DFT results

bare Ge(100), with buckled dimers (p(2×2)), reaction SiCl3* → SiCl2* + Cl* (further dissociation; following Si2Cl6 → SiCl3* + SiCl3*; the grafted Si is bonded to one Ge of the surface; SiCl3 = trichlorosilyl), 1.28 nm² cell; r2SCAN+rVV10 (remark: the saddle may be that of another motion); zero-point correction to the activation barrier -0.03 eV
adsorbate-free W(110), reaction Et* → CH2=CH2* + H* (ligand's decomposition on a metal; following C2H6 → Et* + H), surface cell area 1.13 nm²; r2SCAN+rVV10; zero-point correction to the activation barrier -0.13 eV; zero-point correction to the reaction energy -0.12 eV
sphalerite-type ZnS(110), clean surface, etch step CH2F2(g) → CH2F (on 1 S) + F (on 1 Zn) (CH2F2 breaking its C-F bond), surface unit cell of 1.22 nm²; r2SCAN+rVV10; zero-point correction to the activation barrier (from the adsorbed state) -0.04 eV; zero-point correction to the transition-state energy (relative to the separated reactants) -0.02 eV; zero-point correction to the adsorption energy before reaction 0.03 eV; zero-point correction to the reaction energy (from the separated reactants to the product) -0.01 eV
(2×1)-reconstructed Si(100) carrying one I on every dimer atom, etch step (*Si)2(*SiI)SiI + I(g) → Si-I-Si, with the radical bridging the two atoms whose bond has parted (I• breaking the Si-Si back bond), surface unit cell of 1.18 nm²; r2SCAN+rVV10 (remark: includes the strain of a crowded layer; its electronic state is in doubt; the saddle may be that of another motion); zero-point correction to the activation barrier (from the adsorbed state) -0.01 eV
clean InAs(111)B-2×2, reaction Sb(CH3)3(g) → Sb(CH3)2* + CH3* (dissociative adsorption) at two atoms of one trimer (bare As and bare As), 1.92 nm² cell; r2SCAN+rVV10; zero-point correction to the activation barrier (from the adsorbed state) -0.14 eV; zero-point correction to the transition-state energy (relative to the separated reactants) -0.12 eV; zero-point correction to the adsorption energy before reaction 0.03 eV
bare WO$_3$(001) slab of the monoclinic polymorph, reaction H2S → SH* + H* (dissociative adsorption), surface cell area 1.08 nm²; r2SCAN+rVV10; zero-point correction to the activation barrier (from the adsorbed state) -0.04 eV; zero-point correction to the transition-state energy (relative to the separated reactants) 0.05 eV; zero-point correction to the adsorption energy before reaction 0.09 eV; zero-point correction to the reaction energy (from the separated reactants to the product) 0.12 eV
clean GaAs(110) surface, etch step PF3(g) → F (on 1 Ga) + PF2 (on 1 As) (PF3 breaking its P-F bond), 1.35 nm² supercell; r2SCAN+rVV10; zero-point correction to the activation barrier (from the adsorbed state) -0.04 eV; zero-point correction to the transition-state energy (relative to the separated reactants) 0.00 eV; zero-point correction to the adsorption energy before reaction 0.03 eV; zero-point correction to the reaction energy (from the separated reactants to the product) 0.00 eV
NH$_2$/NH-terminated β-Si$_3$N$_4$(0001) (6.0 and 6.0 nm⁻², respectively), reaction N-SiH2(SiH3)* + NH3 → N-SiH2(NH2)* + SiH4 (co-reactant's ligand exchange; following N-H* + Si3H8 → N-SiH2(SiH3)* + SiH4; the grafted Si is bonded to one NH of the surface), 1.50 nm² surface cell; r2SCAN+rVV10; zero-point correction to the activation barrier (from the adsorbed state) -0.03 eV; zero-point correction to the transition-state energy (relative to the separated reactants) 0.07 eV; zero-point correction to the adsorption energy before reaction 0.10 eV; zero-point correction to the reaction energy (from the separated reactants to the separated products) -0.02 eV
α-cristobalite SiO$_2$(101) with a surface chlorine density of 4.9 nm⁻², etch step (*O)2SiCl2 + HF(g) → (*O)SiCl2F + *OH (HF breaking the Si-O back bond; once the site has reacted with 1 HCl), 1.63 nm² supercell; r2SCAN+rVV10; zero-point correction to the activation barrier (from the adsorbed state) -0.04 eV; zero-point correction to the transition-state energy (relative to the separated reactants) 0.02 eV; zero-point correction to the adsorption energy before reaction 0.06 eV; zero-point correction to the reaction energy (from the separated reactants to the product) 0.10 eV
clean InP(110), etch step CH3Cl(g) → CH3 (on 1 P) + Cl (on 1 In) (CH3Cl breaking its C-Cl bond), surface unit cell of 1.47 nm²; r2SCAN+rVV10; zero-point correction to the activation barrier (from the adsorbed state) -0.03 eV; zero-point correction to the transition-state energy (relative to the separated reactants) 0.00 eV; zero-point correction to the adsorption energy before reaction 0.04 eV; zero-point correction to the reaction energy (from the separated reactants to the product) 0.02 eV
hydroxylated (0001) surface of hexagonal La$_2$O$_3$ with 10.0 OH groups per nm², reaction O-H* + LaCp3 → O-La(C5H5)2* + CpH (first ligand exchange), surface cell area 1.20 nm²; r2SCAN+rVV10; zero-point correction to the activation barrier (from the adsorbed state) -0.11 eV; zero-point correction to the transition-state energy (relative to the separated reactants) -0.11 eV; zero-point correction to the adsorption energy before reaction 0.00 eV; zero-point correction to the reaction energy (from the separated reactants to the separated products) -0.02 eV
aminated monoclinic-phase HfO$_2$(001) whose surface holds 3.8 bridging NH$_2$ and 3.8 bridging OH per nm², etch step *Hf + *OH + HF(g) + H2O(g) → *Hf-F + H2O(g) + H2O(g) (HF turning OH into H2O, with H2O as the proton's relay), surface unit cell of 1.06 nm²; r2SCAN+rVV10 (remark: the path doesn't form the gaseous product; the surface is metastable, as it has a lower form); zero-point correction to the activation barrier (from the adsorbed state) -0.10 eV; zero-point correction to the transition-state energy (relative to the separated reactants) 0.08 eV
hydroxylated α-Al2O3(0001), with 15.3 bridging OH per nm², reaction O-H* + (O)2MoCl3* → (O)3MoCl2* + HCl (later ligand exchange; following O-H* + MoCl5 → O-MoCl4* + HCl and then O-H* + O-MoCl4* → (O)2MoCl3* + HCl; the grafted Mo is bonded to two O and one OH of the surface), 1.37 nm² cell; r2SCAN+rVV10; zero-point correction to the activation barrier -0.09 eV; zero-point correction to the reaction energy (to the separated products) -0.17 eV